formula; system; theory; remark; result
an isolated pair of neutral W and Bi atoms; lowest electronic state found, head-on collision, by centre-of-mass energy; scalar-relativistic MP2; "not checked against measurements; lacks spin-orbit coupling, which matters here; less sure, as one determinant describes the pair poorly"; distance of closest approach (at 30 eV) 1.588 Å
neutral Li atom interacting with a neutral Ca atom in vacuum; lowest state found, impact parameter b = 0, vs. Ecm; scalar-relativistic MP2; not checked against measurements; "distance of closest approach (at 1 eV) 2.402 Å; distance of closest approach (at 3 eV) 1.866 Å; distance of closest approach (at 10 eV) 1.291 Å; distance of closest approach (at 30 eV) 0.966 Å; distance of closest approach (at 100 eV) 0.644 Å; distance of closest approach (at 300 eV) 0.4198 Å"
neutral Li atom interacting with a neutral Ga atom in vacuum; lowest state found, impact parameter b = 0, vs. Ecm; scalar-relativistic LDA; not checked against measurements; "distance of closest approach (at 1 eV) 1.685 Å; distance of closest approach (at 3 eV) 1.470 Å; distance of closest approach (at 10 eV) 1.166 Å; distance of closest approach (at 30 eV) 0.890 Å; distance of closest approach (at 100 eV) 0.642 Å; distance of closest approach (at 300 eV) 0.440 Å"
neutral Co atom interacting with a neutral Lu atom in vacuum; lowest state found, impact parameter b = 0, vs. Ecm; scalar-relativistic LDA; not checked against measurements; "distance of closest approach (at 1000 eV) 0.633 Å; distance of closest approach (at 3000 eV) 0.4601 Å"
neutral H atom interacting with a neutral Cl atom in vacuum; lowest state found, impact parameter b = 0, vs. Ecm; scalar-relativistic Hartree-Fock; not checked against measurements; "distance of closest approach (at 1 eV) 0.916 Å; distance of closest approach (at 3 eV) 0.867 Å; distance of closest approach (at 10 eV) 0.760 Å; distance of closest approach (at 30 eV) 0.612 Å; distance of closest approach (at 100 eV) 0.4178 Å; distance of closest approach (at 300 eV) 0.244 Å"
neutral Si atom interacting with a neutral Tc atom in vacuum; lowest state found, impact parameter b = 0, vs. Ecm; scalar-relativistic ωB97M-V; not checked against measurements; "distance of closest approach (at 1 eV) 1.660 Å; distance of closest approach (at 3 eV) 1.595 Å; distance of closest approach (at 10 eV) 1.450 Å; distance of closest approach (at 30 eV) 1.252 Å; distance of closest approach (at 100 eV) 1.001 Å; distance of closest approach (at 300 eV) 0.761 Å"
neutral F atom interacting with a neutral In atom in vacuum; lowest state found, impact parameter b = 0, vs. Ecm; scalar-relativistic Hartree-Fock; not checked against measurements; "distance of closest approach (at 1 eV) 1.521 Å; distance of closest approach (at 3 eV) 1.469 Å; distance of closest approach (at 10 eV) 1.347 Å; distance of closest approach (at 30 eV) 1.177 Å; distance of closest approach (at 100 eV) 0.930 Å; distance of closest approach (at 300 eV) 0.695 Å"
neutral Na atom interacting with a neutral K atom in vacuum; lowest state found, impact parameter b = 0, vs. Ecm; scalar-relativistic LDA; not checked against measurements; "distance of closest approach (at 1 eV) 2.070 Å; distance of closest approach (at 3 eV) 1.792 Å; distance of closest approach (at 10 eV) 1.477 Å; distance of closest approach (at 30 eV) 1.190 Å; distance of closest approach (at 100 eV) 0.849 Å; distance of closest approach (at 300 eV) 0.606 Å"
neutral B atom interacting with a neutral S atom in vacuum; lowest state found, impact parameter b = 0, vs. Ecm; scalar-relativistic LDA; not checked against measurements; "distance of closest approach (at 1000 eV) 0.2824 Å; distance of closest approach (at 3000 eV) 0.156 Å"
neutral C atom interacting with a neutral Cu atom in vacuum; lowest state found, impact parameter b = 0, vs. Ecm; scalar-relativistic ωB97M-V; not checked against measurements; "distance of closest approach (at 1 eV) 1.347 Å; distance of closest approach (at 3 eV) 1.270 Å; distance of closest approach (at 10 eV) 1.117 Å; distance of closest approach (at 30 eV) 0.924 Å; distance of closest approach (at 100 eV) 0.704 Å; distance of closest approach (at 300 eV) 0.528 Å"
an isolated pair of neutral S and Pt atoms; lowest electronic state found, head-on collision, by centre-of-mass energy; scalar-relativistic MP2; "not checked against measurements; lacks spin-orbit coupling, which matters here"; "distance of closest approach (at 1 eV) 1.599 Å; distance of closest approach (at 3 eV) 1.552 Å; distance of closest approach (at 10 eV) 1.441 Å; distance of closest approach (at 30 eV) 1.275 Å; distance of closest approach (at 100 eV) 1.047 Å"
neutral Mg atom interacting with a neutral Sc atom in vacuum; lowest state found, impact parameter b = 0, vs. Ecm; scalar-relativistic LDA; not checked against measurements; "distance of closest approach (at 1000 eV) 0.4177 Å; distance of closest approach (at 3000 eV) 0.2591 Å"